Simulation summary

Q: What does rVV10 give for monoclinic Si4H8N2S2 in C2/c, #15?
A: The me* is 1.08 m_0.

Task: estimate the PBEsol result for tetragonal W2IrPtNi2 in P4mm, #99.
Answer: frequency of the lowest Γ-point optical mode (negative values denote imaginary frequencies) 74.36 cm^-1

Task: estimate the r2SCAN+SOC result for orthorhombic MgTiPd4 in Cmmm, #65.
Answer: formation enthalpy -0.5 eV atom⁻¹

Task: estimate the HSE12s+SOC result for hexagonal Hf5Ta in P-62m, #189.
Answer: computed band-gap energy 0.0 eV

Q: What does PBEsol give for monoclinic Sc6Zn6SnGe2 in C2/m, #12?
A: The mean atomic volume is 18 Å³ per atom.

Task: estimate the RPA@PBEsol result for orthorhombic Fe3Co in Immm, #71 (remark: doubtful: it includes the strain energy of another functional's geometry).
Answer: formation enthalpy -0.1 eV atom⁻¹

Q: What does MVS give for monoclinic Mg5TaO6 in C2/m, #12 (remark: doubtful: a missing or small moment may come from starting with too little spin, or none)?
A: The density of electronic states g(E) within roughly 0.4 eV on either side of the Fermi level is 0.334 states/eV per atom.

Task: estimate the PET-MAD-S 1.6 (machine-learned potential) result for SrRh2SiGe in I4mm.
Answer: formation enthalpy -0.9 eV atom⁻¹